First-principles data

HSE predicts that Ni16Sn15GeO48 (space group R3) has an E_form of -1.56 eV per atom.